First-principles data

Compound & Case & Functional & Remark & Cl 2p3/2 BE shift (ref. average of the inequivalent Ta-bonded Cl atoms in TaCl₅ gas) [eV] \\
\hline
α-cristobalite SiO2(101) with 4.9 single silanols per nm² & Cl atom (in Cl3HOTa; bonded to Ta; Cl-Ta 2.26 Å) of the adsorbed product of the step O-TaCl4* + H2O → O-TaCl3(OH)* + HCl (earlier: TaCl5 binds at O-H and loses Cl as HCl), coverage 0.61 per nm² & HSE06 ΔSCF on r2SCAN+rVV10 geometries & not checked against measurements; the product may have lower forms & -0.44 \\